Simulation summary

Within DFT (r2SCAN), chalcopyrite copper gallium diselenide (-1.6% uniaxial strain along [100]) is found to have a min. optical phonon freq. at Γ (imag. as negative) of 65.29 cm^-1. Within PET-OMAD-S (machine-learned potential), TiNbMoAl (P4mm, tetragonal) is found to have a mean atomic volume of 16.1 Å3/atom. Within DFT (PBEsol), Cd2HgZnS4 (R3m) is found to have a bulk modulus K of 64 GPa. Ga4PNSb2 (Pmm2, orthorhombic) was studied in hybrid DFT (HSE06), where its mean atomic volume equals 21.6 Å3/atom. Within hybrid DFT (HSE06), Al5Sb3Te3 (Pmm2, orthorhombic) is found to have a calculated direct band gap of 1.596 eV. Within DFT (PBEsol), Hf3ZrO (Pm-3m) is found to have a formation energy of -1.13 eV atom⁻¹. Within hybrid DFT (HSE06), SrBiAsO6 (P312, trigonal) (+1.2% biaxial strain in the (0001) plane) is found to have a min. optical phonon freq. at Γ (imag. as negative) of 118.5 cm^-1. Within DFT (PBEsol), KCoSe2 (R3m, rhombohedral) is found to have a mean atomic volume of 20.6 Å3/atom.